First-principles data

compound  space group  case  method  result
Sr2In2O5  C2/m, no. 12  (100) surface, 9.6 Å thick layer  mBEEF  IP 4.26 eV
W2Mo2Si6GeC9  Cm, no. 8  two solute atoms far from each other  r²SCAN  electronic DOS in a window of about ±0.4 eV centered on the Fermi energy 0.363 states/eV per atom